Simulation summary

trigonal Zr3Sr2BaO9 (space group P-3m1) by DFT-PBEsol (remark: doubtful) => harmonic average of the effective mass of holes over crystal directions 1.256 m_0
trigonal Ga4TeSe3 (space group P3m1) by DFT (LDA) => harmonic average of the effective mass of holes over crystal directions 0.145 m_0, Voigt–Reuss–Hill shear modulus 17.90 GPa, isotropic Young's modulus in the Voigt–Reuss–Hill (VRH) scheme 45.03 GPa, C11 95.17 GPa, C12 25.10 GPa, C13 10.65 GPa